r2SCAN+rVV10 predicts that tetragonal Ta₂Si(101)/t-ZrO₂(001) has a minimum interfacial distance of 1.96 Å and an interface dipole (ID) of -0.350 eV. r2SCAN+rVV10 gives CdI2-type PdTe₂(0001)/B1 MgO(100) a minimum interfacial distance of 3.22 Å and an interface dipole (ID) of 0.650 eV.